Within HSE06 on r2SCAN geometries, an O atom (bonded to 2 Ga and 1 Zn; 3.70 Å from the defect) at an O vacancy holding one H (charge +1; as H on metal; the missing O was bonded to 1 Ga and 3 Zn; nearest metals Ga at 1.9 Å, Zn at 2.1 Å, Zn at 2.7 Å, Zn at 3.3 Å and Zn at 3.4 Å) in low-density amorphous InGaZnO4 (5.53 g/cm³) (remark: such values missed their lab check; a learned potential made the glass) is found to have a ¹⁷O C_Q of 5.86 MHz.